Formula & Symmetry & Case & Method & Result & experimental value \\
\hline
Cs5Ge2TeS6 & C2/m & - & HSE06 & theoretical energy band gap 1.90 eV & - \\
monoclinic Bi₂IrTe₆V & Pm & - & r2SCAN+rVV10 & V/N 30.6 Å^3/atom & - \\
orthorhombic F₇ScSi & Imma & - & r2SCAN+U+rVV10 & enthalpy of formation -3.73 eV/atom & - \\
tetragonal Fe₂HfPd₅ & I4/mmm & - & r2SCAN & maximum local moment m_max 3.36 μ_B; magnetization 0.72 T; spin polarization ratio at the Fermi energy (absolute value) 36 %; lowest energy among non-FM spin configurations, referenced to FM 10 meV per magnetic atom & - \\
Co2PdPt & P-6m2 & - & r2SCAN & enthalpy of formation 0.03 eV/atom & - \\
tetragonal As₂Fe₂N₆Nb₂SSr₃Y₂ & I4/mmm & - & r2SCAN & theoretical energy band gap 0.05 eV & - \\
nevskite (bismuth monoselenide) & - & - & r2SCAN+rVV10 & compression modulus 36 GPa & - \\
orthorhombic Fe₄S₃ & Cmcm & - & r2SCAN+rVV10 & density 4.35 g/cm³; energy relative to competing phases 48 meV atom⁻¹; cohesive energy per atom 4.54 eV/atom; density of states at the Fermi level 0.11 per eV per atom & - \\
VO(PO4) & P4/n & (001) surface & r2SCAN+rVV10 & VBM depth below vacuum 7.97 eV & - \\
trigonal CoCuO₅Sc₂ & P3m1 & - & r2SCAN+U & enthalpy of formation -2.55 eV/atom & - \\
orthorhombic Ir₂MnW & Pmm2 & u: 6.6, j: 0.88, double counting: fixed, bands: r2scan, kelvin: 600 & r2SCAN+DMFT at 600 K with U = 6.6 eV, J = 0.88 eV and a fixed double counting & share of the density of states projected onto magnetic ions at the poorer gap edge in dynamical mean-field theory (0 if there is no gap or a wide band sets it) 0.00 % & - \\
rhombohedral B₄BiN₄ & R3̄m & - & vdW-DF3-opt2 & enthalpy of formation -1.14 eV/atom & - \\
cubic KNa₂Sb & Fm3̄m & - & DD-RSH-CAM with spin-orbit coupling & theoretical E_g^dir − E_g (DD-RSH-CAM) 0.00 eV & - \\
orthorhombic O₆SiV₄ & Pnma & - & r2SCAN+U & density 5.05 g/cm³; energy relative to competing phases 137 meV atom⁻¹ & - \\
Ag2SeO4 & Fd-3m & - & r2SCAN & enthalpy of formation -0.51 eV/atom & Ag2SeO4 (orthorhombic, Fddd): formation enthalpy -431 kJ/mol (298 K) \\
orthorhombic O₅TaW & Pba2 & - & r2SCAN+U & magnetic moment per atom 0.00 μB/atom & - \\